DFT results

Formula & Symmetry & Method & Lattice constant a [Å] & c [Å] & Mass density [g cm⁻³] & ⟨d$_{NN}$⟩ [Å] & Minimum first-shell coordination distance d$_{min}$ of O [Å] & Longest O bond length in the first coordination shell [Å] \\
\hline
Zr$_{3}$Hf$_{2}$O$_{10}$ & I4/mmm, tetragonal & PBE & 3.606 & 25.50 & 7.919 & 2.205 & 2.201 & 2.214 \\